formula  symmetry  method  result
ordered Mg$_{0.5}$Zn$_{0.5}$Pd$_3$  P4/mmm  r²SCAN  colour CIELAB (L*) 81; colour CIELAB (a*) -1; colour CIELAB (b*) -4; colour CIELAB (C*) 4
C14H18BrNOS  P21  HSE  calculated band gap 4.68 eV